rev-vdW-DF2 gives Pd₄CuAuSn₄ intermetallic (C2/m) (remark: doubtful: it includes the strain energy of another functional's geometry) a ΔE_mix vs. P-3m1 Pd₂AuSn₂ and P-3m1 Pd₂CuSn₂ of 2.690 meV atom⁻¹.